Simulation summary

When Au on 2-plane BeTe on GaP(110) is calculated with PBEsol line-up and work functions (HSE06 valence edge cancels), the interface slope parameter S is 0.33.

We ran PBEsol line-up and work functions (HSE06 valence edge cancels) on Ca on 1-plane BeTe on Si(110) and found that its interface slope parameter S is 0.15.

We ran PBEsol line-up and work functions (HSE06 valence edge cancels) on Ir/BeTe(1 ML)/Si(110) and found that its interface slope parameter S is 0.15.

When the platinum contact on hydrogen-passivated GaP(110) is calculated with PBEsol line-up and work functions (HSE06 valence edge cancels), the interface slope parameter S is 0.45.

When the Au contact to InP(110) with 1 monolayers of interfacial MgS is calculated with PBEsol line-up and work functions (HSE06 valence edge cancels), the interface slope parameter S is 0.49.

We ran PBEsol line-up and work functions (HSE06 valence edge cancels) on Al on 3-plane AlP on Si(110) and found that its interface slope parameter S is 0.12.

We ran PBEsol line-up and work functions (HSE06 valence edge cancels) on Pd on 2-plane MgS on InP(110) and found that its interface slope parameter S is 0.44.

When the Pt contact to GaP(110) with 2 monolayers of interfacial ZnS is calculated with PBEsol line-up and work functions (HSE06 valence edge cancels), the interface slope parameter S is 0.23.